| formula | space group | method | result |
|---|---|---|---|
| LiHgRhF6 | P-31c | r2SCAN shifted to the HSE06 gap | refractive index at long wavelengths 1.73; electronic permittivity 3.00; refractive index at 589 nm 1.78; birefringence at long wavelengths 0.007; birefringence at 589 nm 0.013; Abbe number 20 |
| C8H6N4O8 | P21/c | r2SCAN+rVV10 shifted to the HSE06 gap | refractive index at long wavelengths 1.70; electronic permittivity 2.91; refractive index at 589 nm 1.74; birefringence at long wavelengths 0.255; birefringence at 589 nm 0.281; Abbe number 30 |
| tetragonal Na3PS4 | P-421c | r2SCAN shifted to the HSE06 gap | refractive index at long wavelengths 2.03; electronic permittivity 4.12; refractive index at 589 nm 2.09; birefringence at long wavelengths 0.010; birefringence at 589 nm 0.011; Abbe number 23 |
| CsYTe2 | R-3m | r2SCAN+rVV10 shifted to the HSE06 gap | refractive index at long wavelengths 2.45; electronic permittivity 5.99; refractive index at 589 nm 2.72; birefringence at long wavelengths 0.097; birefringence at 589 nm 0.179; onset of direct absorption at 1 per μm 2.86 eV |
| Zn3MnO4 | Pmn21 | r2SCAN+U shifted to the HSE06 gap | refractive index at long wavelengths 1.98; electronic permittivity 3.93; refractive index at 589 nm 2.07; birefringence at long wavelengths 0.004; birefringence at 589 nm 0.109; onset of direct absorption at 1 per μm 1.68 eV |
| K2AgGa3F12 | R-3m | r2SCAN shifted to the HSE06 gap | refractive index at long wavelengths 1.44; electronic permittivity 2.07; refractive index at 589 nm 1.45; birefringence at long wavelengths 0.013; birefringence at 589 nm 0.013; Abbe number 88 |
| Cs2OsO4 | Cmcm | r2SCAN+rVV10 shifted to the HSE06 gap | refractive index at long wavelengths 1.80; electronic permittivity 3.22; refractive index at 589 nm 1.86; birefringence at long wavelengths 0.035; birefringence at 589 nm 0.039; onset of direct absorption at 1 per μm 2.66 eV |
| Ba2Cu2VF12 | P-1 | r2SCAN+U shifted to the HSE06 gap | refractive index at long wavelengths 1.62; electronic permittivity 2.64; refractive index at 589 nm 1.66; birefringence at long wavelengths 0.064; birefringence at 589 nm 0.109; Abbe number 16 |
| Tl2HfBr2Cl4 | C2/m | r2SCAN+rVV10 shifted to the HSE06 gap | refractive index at long wavelengths 2.04; electronic permittivity 4.14; refractive index at 589 nm 2.10; birefringence at long wavelengths 0.014; birefringence at 589 nm 0.016; Abbe number 23 |
| CrZrO4 | P1 | r2SCAN+U shifted to the HSE06 gap | refractive index at long wavelengths 2.32; electronic permittivity 5.39; refractive index at 589 nm 2.49; birefringence at long wavelengths 0.125; birefringence at 589 nm 0.183; onset of direct absorption at 1 per μm 2.50 eV |
| CsTlI2 | P4/mmm | r2SCAN+rVV10 shifted to the HSE06 gap | refractive index at long wavelengths 2.14; electronic permittivity 4.59; refractive index at 589 nm 2.25; birefringence at long wavelengths 0.011; birefringence at 589 nm 0.013; Abbe number 15 |
| K2S2 | P-62m | r2SCAN+rVV10 shifted to the HSE06 gap | refractive index at long wavelengths 1.79; electronic permittivity 3.21; refractive index at 589 nm 1.84; birefringence at long wavelengths 0.258; birefringence at 589 nm 0.289; Abbe number 23 |